Computed values

monoclinic ZrO2 (P21/c), Mo on Zr's site, charge 0, spin 1, about C1 symmetry, nucleus: O with 3 Zr at 2.17 to 2.27 Å, 1 Mo at 2.20 Å and 1 O at 2.50 Å, 2.2 Å from the atom with the most spin | hybrid DFT (HSE06) | ¹⁷O isotropic hyperfine coupling constant 1.34 MHz | ¹⁷O dipolar hyperfine coupling T (A∥ = a_iso + 2T) 1.98 MHz | e²qQ/h for ¹⁷O -1.75 MHz | ηQ 0.40 | Voronoi spin population of the atom 0.021 electrons | l = 1 component of the spin population in the atom's PAW sphere -0.001 electrons
a bilayer of SnSSe (Se-Sn-S from the bottom) on ZrSe2 in AbC CaB stacking, sites lettered from the bottom, anions in capitals, strained to a common lattice | rev-vdW-DF2 (remark: not checked against measurements; sensitive to the choice of valence shells) | relative energy with respect to AbC AbC stacking 87.30 meV per unit cell | interlayer spacing d (between the facing atomic planes) 3.635 angstrom
aqueous cleavage of the Ge-O bond of Ge(GeH3)(OH)2-OGeH3 (a cluster model of germanium's native oxide) by water, 3 further explicit waters, in pure water, associative path | PBE0-D3(BJ)/SMD//B3LYP-D4 (remark: this method missed its lab check; in ωB97M-V/SMD it lies below a neighboring minimum, so is no barrier from that side) | ΔG_TS2 relative to the free reactants (Ge-O breaking, T = 25 °C) 41.5 kJ/mol
first transition state in the aqueous cleavage of the Si-Si bond of SiH(SiH3)2-SiH3 (a cluster model of silicon) by OH⁻, 4 further explicit waters, etchant at 1 mol/L, associative path; at this point: Si-O forms | ωB97M-V/SMD//B3LYP-D4 | Wiberg index of the scissile Si–Si bond to the leaving group 0.98 | net atomic charge of the silicon centre from intrinsic atomic orbitals 0.17 e | net atomic charge of the leaving Si from IAO population analysis 0.39 e | forming-bond Si–O Wiberg index 0.23
β-Ga2O3(100) slab in vacuum (6 cation layers, bulk space group C2/m), indexed on a 12.2 × 3.0 × 5.8 Å cell, 2×1 cell, bare, doped with 2 N for O and 1 O vacancy per 35 Å² cell, dopants in the second cation layer | r2SCAN+rVV10 (remark: this method missed its lab check) | segregation energy relative to the middle of the film (negative if favorable) 0.370 eV per N
SiC (F-43m), interstitial O at the C core of the Lomer edge dislocation, Burgers vector 1/2⟨110⟩, line along ⟨110⟩, glide plane (001), core structure: 5/7 ring, one defect per 12.3 Å of line | HSE06 on r2SCAN geometries (remark: the same calculation in r2SCAN missed its lab check in Si; the crystal between the cell's cores is strongly sheared) | segregation energy to the dislocation for charge state 0, sign chosen so that positive means attraction 4.20 eV
CdTe (F-43m), interstitial Cu at the Te core of the 30° Shockley partial, Burgers vector 1/6⟨112⟩, line along ⟨110⟩, glide plane (111), lowest core structure found, one defect per 18.5 Å of line | dielectric-dependent r2SCAN hybrid on r2SCAN geometries (remark: the same calculation in r2SCAN missed its lab check in Si; includes the potential of a charged line, which depends on the cell) | segregation energy to the dislocation for charge state +1, sign chosen so that positive means attraction 1.25 eV
h-boron nitride (P63/mmc), Si–H defect pair (Si_{B}–H_{i}), at the measured lattice, charge +1, spin 1/2, about Cs symmetry, nucleus: B with 3 N at 1.44 to 1.45 Å, 3.19 Å from the atom with the most spin, mean of 2 alike | r2SCAN on HSE06 geometries (remark: this charge is never the stable one) | e²qQ/h for ¹¹B 3.73 MHz | Voronoi spin population of the atom 0.005 electrons